Calculated properties

orthorhombic TaMo₄ [Fmmm] was studied in DFT (LDA), where its electronic density of states near the Fermi level (within about 0.2 eV) equals 0.519 states/eV per atom.
Within WC, the Ge(P) defect (site 4 of 4) in triclinic GaAl₅P₄Sb₂ [P1] (1 out of 8) is found to have a computed highest occupied to lowest unoccupied eigenvalue gap of 0.000 eV.
tetragonal RuPd₂NiGe₂ [P4̄m2] was studied in PET-OMat-S (machine-learned potential), where its compression modulus equals 157 GPa.
A neutral O vacancy (site 3 of 4) in Si3GeO8 [C2] (48-atom cell, from the pure elements) was studied in PBE+D3(BJ) (remark: doubtful: it includes the strain energy of another functional's geometry), where its formation enthalpy equals 5.05 eV.